DFT results

## monoclinic ScSr2SbO6
r2SCAN+rVV10 results
volumetric mass density: 5.63 g/cc
energy relative to competing phases: -101 meV atom⁻¹
cohesive energy per atom: 5.84 eV/atom
measured: ScSr2SbO6 (tetragonal): density = 5.49 g/cm³

## BiRhNi (Pnma)
r2SCAN meta-GGA results
shear modulus of elasticity: 17 GPa
Young's modulus: 50 GPa

## HfVN (P4/nmm)
r2SCAN meta-GGA results
volume per atom: 12.4 Å^3/atom

## MoWGdB6 (Pmma)
r2SCAN meta-GGA results
volumetric mass density: 9.25 g/cc
energy relative to competing phases: 86 meV atom⁻¹
cohesive energy per atom: 6.56 eV/atom
density of states at the Fermi level: 0.32 per eV per atom

## NiScAs (P63mc)
r2SCAN meta-GGA results
E_f: -1.06 eV/atom

## K4CO5 (P21)
DFT (PBEsol) results
volumetric mass density: 2.45 g/cc

## Bi2YO4Br (P4/mmm)
DFT (PBE) results
E_f: -1.98 eV/atom

## Li5BrF4 (I4/m)
r2SCAN0 results
net magnetic moment μ: 0.00 Bohr magnetons per atom

## barium indium niobate (Fm-3m)
HSE06 hybrid DFT results
volume per atom: 14.2 Å^3/atom

## PtFe3N (Pm-3m)
r2SCAN meta-GGA results
bulk modulus: 218 GPa

## Sn3Zn2Hg3Rh8 (Pm-3m)
r2SCAN meta-GGA results
bulk modulus: 177 GPa

## LiLa2Cd (Fm-3m)
r2SCAN meta-GGA results
E_f: -0.16 eV/atom

## LiCd2InTe4 (I-42m)
HSE06 hybrid DFT results
computed lowest direct bandgap: 1.93 eV
volumetric mass density: 5.16 g/cc
energy relative to competing phases: 0 meV atom⁻¹

## chalcopyrite lithium gallium telluride
HSE06 hybrid DFT results
E_f: -0.76 eV/atom

## BiAuEu (P63mc)
r2SCAN meta-GGA results
volume per atom: 27.9 Å^3/atom

## GdNi4P2 (P42/mnm)
r2SCAN+rVV10 results
maximum on-site magnetic moment: 7.01 μB
magnetization: 0.00 T
magnitude of the spin polarisation P at the Fermi energy: 0.0 %
energy advantage of parallel spin alignment over the best alternative arrangement: -5 meV per magnetic atom